Computed values

With r2SCAN shifted to the HSE06 gap with spin–orbit coupling, we obtain for WBiO4F in C2/m an index of refraction at 589 nm for light polarized 27° from the c-axis of 1.95, a refractive index at 589 nm in a direction 45° from the a axis of 1.97 and an index of refraction for b-polarized light (589 nm) of 1.97.
Calculations on VK2Br2F4 in Fmmm with r2SCAN+U shifted to the HSE06 gap yield a refractive index along the a axis at 589 nm of 1.88, an index of refraction for b-polarized light (589 nm) of 1.60 and a c-axis refractive index at 589 nm of 1.60.
With r2SCAN shifted to the HSE06 gap with spin–orbit coupling, we obtain for HfI4 in C2/c an index of refraction at 589 nm for light polarized 39° from the c-axis of 2.45, an index of refraction for b-polarized light (589 nm) of 2.52 and a refractive index at 589 nm in a direction 12° from the a axis of 2.53.
With r2SCAN shifted to the HSE06 gap with spin–orbit coupling, we obtain for Ni2ScYSb2 in Pm a refractive index approximately perpendicular to (001) at a wavelength of 589 nm of 4.29, a refractive index at 589 nm in a direction 7° from the a axis of 4.37 and an index of refraction for b-polarized light (589 nm) of 4.37.
With r2SCAN+rVV10 shifted to the HSE06 gap, we obtain for Sn2AgTlCl6 in P1 a refractive index at 589 nm for light polarized at 37° to b of 2.13, a refractive index at 589 nm for light polarized at 53° to b of 2.16 and an index of refraction at 589 nm for light polarized 27° from the c-axis of 2.23.
With r2SCAN shifted to the HSE06 gap, we obtain for DyWB4 in Pbam a refractive index along the a axis at 589 nm of 3.55, an index of refraction for b-polarized light (589 nm) of 4.09 and a c-axis refractive index at 589 nm of 3.73.
With r2SCAN+rVV10 shifted to the HSE06 gap, we obtain for CmTeCl in P4/nmm a refractive index perpendicular to the c axis at 589 nm of 3.60 and a c-axis refractive index at 589 nm of 3.25.
Calculations on U3NaCs3S8 in R-3m with r2SCAN+rVV10 shifted to the HSE06 gap yield a refractive index perpendicular to the c axis at 589 nm of 2.84 and a c-axis refractive index at 589 nm of 2.06.
With r2SCAN shifted to the HSE06 gap with spin–orbit coupling, we obtain for Pb3S2Cl2 in C2/m a refractive index at 589 nm in a direction 15° from the a axis of 2.53, an index of refraction for b-polarized light (589 nm) of 2.74 and an index of refraction at 589 nm for light polarized 33° from the c-axis of 3.26.
Calculations on Cu2Fe3NbP6O24 in P1 with r2SCAN+U shifted to the HSE06 gap yield an index of refraction at 589 nm for light polarized 43° from the c-axis of 1.78, a refractive index at 589 nm for light polarized at 55° to b of 1.86 and a refractive index at 589 nm in a direction 29° from the a axis of 1.91.
With r2SCAN shifted to the HSE06 gap with spin–orbit coupling, we obtain for bismuth(III) bromide (BiBr3) in C2/m a n(589 nm, E ⊥ ab) of 2.56, a refractive index along the a axis at 589 nm of 2.66 and an index of refraction for b-polarized light (589 nm) of 2.67.
Calculations on RhMgAgCl6 in P-31c with r2SCAN shifted to the HSE06 gap yield a refractive index perpendicular to the c axis at 589 nm of 2.19 and a c-axis refractive index at 589 nm of 2.20.
Calculations on TiPdF6 in R-3 with r2SCAN shifted to the HSE06 gap yield a refractive index perpendicular to the c axis at 589 nm of 1.72 and a c-axis refractive index at 589 nm of 1.74.
With r2SCAN+rVV10 shifted to the HSE06 gap, we obtain for CsTlNbCl6 in C2/c an index of refraction at 589 nm for light polarized 40° from the c-axis of 1.82, an index of refraction for b-polarized light (589 nm) of 1.82 and a refractive index at 589 nm in a direction 34° from the a axis of 1.88.
With r2SCAN+rVV10 shifted to the HSE06 gap, we obtain for Tl4S3 in P21/c an index of refraction for b-polarized light (589 nm) of 3.74, a refractive index at 589 nm in a direction 48° from the a axis of 3.65 and an index of refraction at 589 nm for light polarized 34° from the c-axis of 3.98.
With r2SCAN+rVV10 shifted to the HSE06 gap, we obtain for RaCeCuS3 in Cmcm a refractive index along the a axis at 589 nm of 2.35, an index of refraction for b-polarized light (589 nm) of 2.26 and a c-axis refractive index at 589 nm of 2.36.
With r2SCAN+rVV10 shifted to the HSE06 gap, we obtain for RbIn2PuI6 in R3 a refractive index perpendicular to the c axis at 589 nm of 2.31 and a c-axis refractive index at 589 nm of 2.16.
Calculations on NdBiP2O8 in I-4m2 with r2SCAN shifted to the HSE06 gap yield a refractive index perpendicular to the c axis at 589 nm of 1.85 and a c-axis refractive index at 589 nm of 1.95.
Calculations on BaLiNaGeS4 in I-4 with r2SCAN shifted to the HSE06 gap yield a refractive index perpendicular to the c axis at 589 nm of 2.18 and a c-axis refractive index at 589 nm of 2.17.
Calculations on K5CmMo4O16 in P2/m with r2SCAN shifted to the HSE06 gap yield an index of refraction at 589 nm for light polarized 51° from the c-axis of 1.87, an index of refraction for b-polarized light (589 nm) of 1.87 and a refractive index at 589 nm in a direction 35° from the a axis of 1.90.
Calculations on PuBi6O12 in R-3 with r2SCAN shifted to the HSE06 gap with spin–orbit coupling yield a refractive index perpendicular to the c axis at 589 nm of 2.33 and a c-axis refractive index at 589 nm of 2.40.
Calculations on Am3FeO6 in Cmc21 with r2SCAN+U shifted to the HSE06 gap yield a refractive index along the a axis at 589 nm of 3.04, an index of refraction for b-polarized light (589 nm) of 2.89 and a c-axis refractive index at 589 nm of 3.09.
Calculations on NbOBr2Cl in C2 with r2SCAN+rVV10 shifted to the HSE06 gap yield an index of refraction for b-polarized light (589 nm) of 2.20, a refractive index at 589 nm in a direction 47° from the a axis of 2.30 and an index of refraction at 589 nm for light polarized 19° from the c-axis of 2.51.
With r2SCAN shifted to the HSE06 gap, we obtain for CoYS3 in Pnma a refractive index along the a axis at 589 nm of 3.69, an index of refraction for b-polarized light (589 nm) of 3.84 and a c-axis refractive index at 589 nm of 3.66.